| Compound | Symmetry | Case | Method | Remark | Result |
|---|---|---|---|---|---|
| monoclinic Ga₂O₃ | C2/m | monoclinic β-Ga₂O₃ type, a > c > b, β = 104°, under uniaxial compressive stress along [001] | RPBE | - | true compressive stress (at 0.8% compressive strain) 1.66 GPa; true compressive stress (at 2% compressive strain) 4.17 GPa; true compressive stress (at 4% compressive strain) 8.58 GPa; true compressive stress (at 6% compressive strain) 13.0 GPa; true compressive stress (at 8% compressive strain) 17.7 GPa; true compressive stress (at 10% compressive strain) 22.6 GPa |
| cubic AlAs | F-43m | compressive loading in the [111] direction, uniaxial stress state | DFT (r2SCAN) | - | true compressive stress (at 0.8% compressive strain) 1.12 GPa; true compressive stress (at 2% compressive strain) 2.82 GPa; true compressive stress (at 4% compressive strain) 5.66 GPa; true compressive stress (at 6% compressive strain) 8.49 GPa; true compressive stress (at 8% compressive strain) 11.3 GPa; true compressive stress (at 10% compressive strain) 14.0 GPa |
| cubic Al₃Sc | Pm-3m | L1₂ structure, uniaxial-stress compression along [111] | RPBE | past the first instability in r2SCAN | true compressive stress (at 14% compressive strain) 30.3 GPa; true compressive stress (at 16% compressive strain) 33.3 GPa; true compressive stress (at 18% compressive strain) 36.4 GPa; true compressive stress (at 19% compressive strain) 37.6 GPa; true compressive stress (at 20% compressive strain) 37.1 GPa; true compressive stress (at 22% compressive strain) 31.5 GPa |